Computed values

WC predicts that BaCaSnBiO6 (F-43m) (remark: doubtful: it includes the strain energy of another functional's geometry) has a formation energy per atom of -1.96 eV/atom. PET-OMat-S (machine-learned potential) gives Ga2Al5As7 (R3m) an average volume per atom of 23.6 A^3/atom.